{"compound": "HfSnS2Se2", "space_group": "C2", "system": "neutral Sn interstitial, 24-atom cell", "method": "DFT (r2SCAN)", "maximum host-atom displacement [angstrom]": 0.207}
{"compound": "GaAl3Sb4", "space_group": "Pmm2", "system": "As substituting for Sb (next to 3 Al and 1 Ga), 1 in 16", "method": "hybrid DFT (HSE06)", "calculated largest Eg near the Fermi energy [eV]": 1.421, "calculated energy gap between occupied and unoccupied states [eV]": 1.421}
{"compound": "MgPd6Ga8", "system": "thin (10-11)-oriented layer, about 12 Å thick (on the ordered crystal's own axes), with Sn for the outermost Ga", "method": "hybrid DFT (HSE06)", "calculated Eg [eV]": 0.00}
{"compound": "FeCr2Se4", "space_group": "C2/m", "system": "(010) surface plane, 3.6 Å film", "method": "HSE12", "highest spin moment of any atom [Bohr magnetons]": 3.570}
{"compound": "BaPd2Al9", "space_group": "P6/mmm", "system": "neutral missing Al atom (VAl) (2-fold site), 24-atom cell, from the pure elements", "method": "hybrid DFT (HSE06)", "remark": "doubtful: it includes the strain energy of another functional's geometry", "ΔEf [eV]": 0.22}
{"compound": "Ba3CaNi", "space_group": "R-3m", "system": "Co substitutional on Ni (CoNi), 1 in 7", "method": "hybrid DFT (HSE06)", "near-Fermi-level density of states (DOS, window half-width ≈ 0.4 eV) [states/eV per atom]": 0.684}
{"compound": "AuAg2Sn", "space_group": "I-4m2", "system": "Pt substituting for Ag (site 1 of 2), 1 in 16", "method": "SG4", "remark": "doubtful: it includes the strain energy of another functional's geometry", "substitution energy [eV]": -0.37}
{"compound": "SrBe2P2", "space_group": "I4/mmm", "system": "(101) surface plane, 10.5 Å film", "method": "hybrid DFT (HSE06)", "calculated Eg [eV]": 1.51}
{"compound": "Mg3YCu3", "space_group": "P6_3/m", "system": "(0001) surface plane, 4.4 Å film", "method": "DFT-PBEsol", "near-Fermi-level density of states (DOS, window half-width ≈ 0.2 eV) [states/eV per atom]": 0.729}
{"compound": "PbBi2Po4", "space_group": "R-3m", "system": "isolated sheet, 1 layer", "method": "HISS", "calculated minimum direct energy gap [eV]": 1.346, "harmonic average of the effective mass of holes over crystal directions [m₀]": 0.209}
{"compound": "Y4CuSn8", "space_group": "Pmm2", "system": "Hf substitutional on Y (HfY) (site 3 of 4), 1 in 8", "method": "DFT (r2SCAN)", "near-Fermi-level density of states (DOS, window half-width ≈ 0.4 eV) [states/eV per atom]": 0.327}
{"compound": "MnFe4B2P", "space_group": "Fmmm", "method": "HISS", "near-Fermi-level density of states (DOS, window half-width ≈ 0.4 eV) [states/eV per atom]": 0.248, "spin polarization near EF [%]": -26.21, "highest spin moment of any atom [Bohr magnetons]": 3.225}